Simulation summary

A Ga atom (with a share of the trapped electrons; neighbours O at 1.89, 1.89 and 1.91 Å; nearest metal In at 2.73 Å; 1.66 Å from the defect) at an O vacancy (charge 0; the missing O was bonded to 2 In and 1 Ga; nearest metals In at 1.5 Å, Ga at 1.7 Å, In at 2.5 Å, Zn at 3.2 Å and In at 3.5 Å) in low-density a-InGaZnO4 (ρ = 5.53 g/cm³) was studied in DFT-r2SCAN (remark: not checked against measurements; a learned potential made the glass; with the core hole its sign may differ), where its initial-state Ga 1s binding-energy shift (relative to its element's mean in the defect-free film) equals 0.23 eV and its initial-state Ga 1s binding-energy shift (relative to the same atom without the defect) equals 0.32 eV.